compound & system & functional & remark & energy of the transition state relative to the neutral dangling bond alone and HCl in the gas [eV] \\
\hline
Si dangling bond (three O back bonds) near the SiO$_2$/Si(001) interface (model 2) & 2.6 Å into the amorphous SiO2 from interface 1, total charge 0, reaction: among the atoms of Si• + HCl, a step that breaks H-Cl and Si-H and forms Si-H and Si-Cl & r2SCAN+rVV10 & one path at one site in one model; a more direct path may be much lower; not checked against measurements & 0.38 \\